DFT results

[r²SCAN] monoclinic HfO2 [P21/c], In on Hf's site next to N on O's site, in its lowest form at each charge (remark: the supercell may bias an open shell's anisotropy; not checked against measurements): slope of defect formation energy vs. (001) biaxial tensile strain, charge state +1, Fermi level at VBM = -95 meV/%, dE_f/dε (uniaxial stress ∥ [100], tensile ε > 0, q = +1, EF = E_VBM) = -39 meV/%
[r²SCAN] α-Al2O3, O-site F next to O-site C (F_O–C_O), energetically preferred configuration in each charge state (remark: the pair may not be bound; the supercell may bias an open shell's anisotropy; not checked against measurements): slope of defect formation energy vs. (001) biaxial tensile strain, charge state +2, Fermi level at VBM = -78 meV/%, dE_f/dε for uniaxial stress ∥ [100] (ε > 0 in tension, q = +2, EF = E_VBM, min. over orientations) = -41 meV/%, upper limit over orientations of the formation energy vs. tensile strain slope, uniaxial stress along [100], charge +2, Fermi energy at the valence band edge = -4 meV/%
[HSE06] quartz (SiO2) [P3_221, no. 154], Na interstitial next to Si-site B (Na_i–B_Si), energetically preferred configuration in each charge state (remark: the supercell may bias an open shell's anisotropy; not checked against measurements): slope of defect formation energy vs. (001) biaxial tensile strain, charge state +1, Fermi level at VBM = -49 meV/%, dE_f/dε for uniaxial stress ∥ [100] (ε > 0 in tension, q = +1, EF = E_VBM, min. over orientations) = -80 meV/%, upper limit over orientations of the formation energy vs. tensile strain slope, uniaxial stress along [100], charge +1, Fermi energy at the valence band edge = 29 meV/%